* Ti6W3Co2Ni (Cmmm): GGA-PBEsol longitudinal speed of sound in a polycrystal 5.332 km/s, transverse speed of sound in a polycrystal 2.574 km/s, elastic Debye temperature 355.6 K
* InGaSSe (R3m), neutral point defect Vac(In) (next to 1 Ga and 3 S), 32-atom supercell, referenced to the pure elements: DFT-LDA (remark: doubtful: it includes the strain energy of another functional's geometry) defect formation energy 3.50 eV
* NbIr2 (001) (I4_1/amd), thickness t = 12.0 Å: DFT-LDA (remark: doubtful: it includes the strain energy of another functional's geometry) surface energy 3.32 J/m2
* SrRh2O6 (P-31m): r2SCAN meta-GGA density 5.187 g/cm³, mean distance to the nearest neighbour 2.014 Å, mean distance from Rh to its 6 nearest neighbours 1.951 Å
* V2FePt3 (Cmmm), (010) surface, 5.7 Å film: r2SCAN meta-GGA (remark: not the ground state) surface energy 2.68 J/m2
* Mg3Pt2Au (P4/mmm), neutral point defect Mg(Au), 54-atom host supercell: GGA-PBEsol density of states within about 0.4 eV of the Fermi level 0.254 states/eV per atom
* LiBa3Ru2O9 (P-3m1), neutral point defect Vac(Ba) (site 1 of 2), 30-atom supercell, referenced to the pure elements: r²SCAN+rVV10 defect formation energy 8.35 eV
* Ga2PbBr6 (R3): rev-vdW-DF2 elastic constant C44 4.38 GPa, Poisson's ratio (Hill average) 0.279, hole mass (harmonic mean over directions) 1.138 m_e